PBEsol gives LiCu2Ge (space group Fm-3m, cubic) (remark: without LO-TO splitting) a maximum zone-center phonon frequency (no LO-TO splitting) of 410 1/cm.